Within PET-OMat-S+D3(BJ) (machine-learned potential), cubic BN (boron nitride) (space group F-43m) ((001) plane strained biaxially by +3%, remaining dimensions unchanged) is found to have an elastic strain energy of 29.18 meV per atom and an average in-plane normal stress (+ tensile, − compressive) of 25.36 GPa. stishovite (SiO2) (space group P42/mnm) (+2% uniaxial strain along [110], other dimensions held) was studied in PBEsol, where its elastic strain energy equals 5.547 meV per atom and its uniaxial stress (tension positive) equals 11.09 GPa. rutile stannic oxide ((001) in-plane biaxial strain of -2%) was studied in rigid-ion Morse (force field), where its elastic strain energy equals 12.60 meV per atom and its average in-plane normal stress (+ tensile, − compressive) equals -8.676 GPa. Within r2SCAN, hexagonal titanium diboride ((0001) in-plane biaxial strain of +2%) is found to have an elastic strain energy of 14.24 meV per atom and an average in-plane normal stress (+ tensile, − compressive) of 12.91 GPa. Within PET-MAD-S 1.6 (machine-learned potential), zinc-blende AlP (space group F-43m) (+2.4% biaxial strain in the (001) plane, other dimensions held) is found to have an elastic strain energy of 12.66 meV per atom and an average in-plane normal stress (+ tensile, − compressive) of 3.938 GPa. BaCu2S2 (space group I4/mmm) (+1% biaxial strain in the (001) plane) was studied in AM05, where its elastic strain energy equals 1.500 meV per atom and its average in-plane normal stress (+ tensile, − compressive) equals 1.226 GPa. hcp Ag (space group P63/mmc) (+3% uniaxial strain along [1-100], other dimensions held) was studied in CHGNet 0.3.0 (machine-learned potential), where its elastic strain energy equals 4.955 meV per atom and its uniaxial stress (tension positive) equals 2.836 GPa. Within Stillinger-Weber (force field), wurtzite zinc sulphide (under uniaxial strain of +2.4% in the [0001] direction, other dimensions fixed) is found to have an elastic strain energy of 3.423 meV per atom and a uniaxial stress (tension positive) of 2.323 GPa. Within Tersoff (force field), zinc-blende GaAs (space group F-43m) (-3% biaxial strain in the (001) plane) is found to have an elastic strain energy of 18.34 meV per atom and an average in-plane normal stress (+ tensile, − compressive) of -4.519 GPa. Within PBE, argutite (germania) ((001) plane strained biaxially by -3.6%, remaining dimensions unchanged) is found to have an elastic strain energy of 34.51 meV per atom and an average in-plane normal stress (+ tensile, − compressive) of -17.16 GPa. Within SevenNet-l3i5+D3(BJ) (machine-learned potential), Janus SnSSe (space group P3m1) (+3% biaxial strain in the (0001) plane, other dimensions held) is found to have an elastic strain energy of 16.32 meV per atom and an average in-plane normal stress (+ tensile, − compressive) of 3.226 GPa. Within PBE, ZnSe (zinc(II) selenide) ((001) in-plane biaxial strain of +1%) is found to have an elastic strain energy of 1.067 meV per atom and an average in-plane normal stress (+ tensile, − compressive) of 0.717 GPa.